At the RPBE//rev-vdW-DF2 level, the reaction (Cp)* → CHCHCHCHCH* on Rh(111) precovered with 3.0 I per nm² (slab area 1.01 × 10⁻¹⁴ cm² per cell) (remark: not checked against measurements) shows a reaction energy E_rxn, non-interacting separate adsorbates of 0.65 eV.